Relaxed structures from a DFT study of the reaction SiF* → F* + Si* on Si-terminated tetragonal WSi2(112) precovered with 16.9 Si per nm²

They can include metastable forms and reference structures, such as a clean host or a free molecule. Learned potentials proposed many of the starting structures, and made any amorphous part.

A slab (Si81W24), relaxed in rev-vdW-DF2 with the first 48 atoms held:
105
Lattice="12.8777 0 0 -3.2607 9.6582 0 0 0 27.5" pbc="T T F"
Si 3.079 3.092 6
Si 9.518 3.092 6
Si -0.154 6.311 6
Si 6.285 6.311 6
Si 3.051 9.531 6
Si 9.49 9.531 6
Si 5.51 2.3 6.67
Si 11.949 2.3 6.67
Si 2.276 5.519 6.67
Si 8.715 5.519 6.67
Si -0.957 8.739 6.67
Si 5.482 8.739 6.67
W 1.479 1.485 7.322
W 7.918 1.485 7.322
W 4.685 4.705 7.322
W 11.124 4.705 7.322
W 1.451 7.924 7.322
W 7.89 7.924 7.322
Si 3.887 0.671 7.973
Si 10.326 0.671 7.973
Si 0.654 3.89 7.973
Si 7.093 3.89 7.973
Si 3.86 7.109 7.973
Si 10.299 7.109 7.973
Si 3.085 3.098 8.643
Si 9.524 3.098 8.643
Si -0.148 6.317 8.643
Si 6.29 6.317 8.643
Si 3.057 9.537 8.643
Si 9.496 9.537 8.643
W 5.493 2.283 9.294
W 11.932 2.283 9.294
W 2.26 5.503 9.294
W 8.699 5.503 9.294
W -0.973 8.722 9.294
W 5.465 8.722 9.294
Si 1.462 1.468 9.946
Si 7.901 1.468 9.946
Si 4.668 4.688 9.946
Si 11.107 4.688 9.946
Si 1.435 7.907 9.946
Si 7.874 7.907 9.946
Si 3.893 0.676 10.616
Si 10.332 0.676 10.616
Si 0.66 3.896 10.616
Si 7.099 3.896 10.616
Si 3.866 7.115 10.616
Si 10.304 7.115 10.616
W 3.092 3.102 11.32
W 9.521 3.067 11.285
W -0.166 6.316 11.273
W 6.298 6.321 11.322
W 3.042 9.523 11.291
W 9.473 9.54 11.317
Si 11.912 2.271 11.947
Si 2.274 5.495 11.944
Si 8.704 5.488 11.925
Si 5.458 8.733 11.93
Si -0.992 8.753 11.906
Si 5.512 2.269 12.03
Si 11.117 4.707 12.393
Si 1.462 1.513 12.641
Si 4.678 4.76 12.553
Si 1.44 7.912 12.628
Si 7.932 7.909 12.552
Si 7.819 1.445 12.774
W 3.799 0.653 13.232
W 0.607 3.951 13.208
W 3.847 7.144 13.236
W 10.368 7.067 13.225
W 10.334 0.605 13.322
W 7.203 3.946 13.277
Si -0.138 6.315 13.805
Si 9.566 3.013 13.857
Si 3.382 3.082 13.888
Si 6.297 6.303 13.925
Si 2.865 9.472 13.904
Si 9.487 9.563 13.905
Si 8.75 5.662 14.583
Si 5.048 9.238 14.608
Si -0.438 2.136 14.653
Si 2.021 5.916 14.673
Si -0.663 8.51 14.668
Si 11.297 4.535 14.773
Si 5.357 4.058 15.056
Si 7.406 8.274 15.143
Si 2.651 1.28 15.523
Si 1.696 3.477 15.575
Si 4.422 6.287 15.618
Si 7.885 3.084 15.727
Si 9.742 7.909 15.661
Si 4.825 0.419 15.907
Si 9.93 1.535 15.899
Si 8.848 5.031 16.84
Si 0.758 5.996 16.913
Si 0.272 8.303 16.881
Si 8.323 0.095 16.959
Si 11.959 2.27 16.984
Si 2.94 4.919 17.024
Si 5.935 7.533 16.971
Si -1.854 9.468 17.013
Si 6.46 1.699 17.057
Si -1.425 4.705 17.103
Si 5.363 3.842 17.46
Si 6.905 5.629 18.116
